{"formula": "rhombohedral Sr7CaRu4Ga4", "sg": "R3m, No. 160", "xc": "SOGGA11", "remark": "doubtful: it includes the strain energy of another functional's geometry", "alloy formation enthalpy from the R3m parent compounds Sr2RuGa and Ca2RuGa [meV atom⁻¹]": -0.375}
{"formula": "monoclinic SrCa3Ru2Ga2", "sg": "Cm, No. 8", "xc": "r2SCAN+D3(BJ)-ATM", "remark": "doubtful: it includes the strain energy of another functional's geometry", "alloy formation enthalpy from the R3m parent compounds Sr2RuGa and Ca2RuGa [meV atom⁻¹]": 2.722}